Simulation summary

When C-site Sb in 4H-carborundum (2b site (1/3, 2/3, 0.44), under the growth conditions most favorable for the defect) is calculated with r2SCAN with HSE06 band edges (remark: further charges may be stable), the formation energy with the Fermi level at midgap is 6.55 eV.
We ran hybrid DFT (HSE06) on S-site N in Zn4SeS3 [R3m] (3a site at (0, 0, 0.56)) and found that its E(0/-1) - E_VBM is 0.13 eV and its E_CBM - E(0/-1) is 2.59 eV.
We ran DFT (r2SCAN) on the (10-10) face of InTi4N3 [P63/mmc] (outermost layer In (out of InTi2N2), subsurface 2 Ti (out of Ti4N2), 2 N (out of InTi2N2), InTi2 (out of InTi2N2), Ti2N2 (out of Ti4N2), Ti2N2 (out of InTi2N2) and InTi2N2) and found that its scalar surface stress ½ Tr f (positive if tensile) is 3.9 N/m.
We ran DD-RSH-CAM on As-site Mo in cesium tetrathioarsenate [Pnma] and found that its E(+1/0) - E_VBM is 2.34 eV, its E_CBM - E(+1/0) is 2.49 eV, its E(0/-1) - E_VBM is 3.42 eV and its E_CBM - E(0/-1) is 1.41 eV.
When the (101) face of yttrium thiophosphate [I41/acd] (outermost layer 3 S, subsurface Y2S2 and 2 S, from the bulk band edges) is calculated with DFT (r2SCAN), the IP is 6.26 eV.
We ran hybrid DFT (HSE06) on a vacancy on the As sublattice in α-arsenic(III) telluride [C2/m] (crystallographic site 4i, (x, y, z) = (0.12, 0, 0.44)) (remark: From another starting structure this defect rearranged the whole cell, so a lower form exists, its energies are upper limits, and its levels may be wrong) and found that its E(+1/-3) - E_VBM is 0.50 eV and its E_CBM - E(+1/-3) is 0.24 eV.
We ran r2SCAN with HSE06 band edges on As-site Bi in zinc-blende gallium(III) arsenide (in the growth regime where the defect forms most readily) and found that its formation energy with the Fermi level at midgap is 0.55 eV.
When the (021) face of Ni3Se4O10Cl2 [C2/m] (outermost layer O (out of SeO), subsurface Se (out of SeO) and NiO2Cl) is calculated with r2SCAN+U, the magnetization integrated within the sphere around each topmost Ni atom is 1.67 μ_B.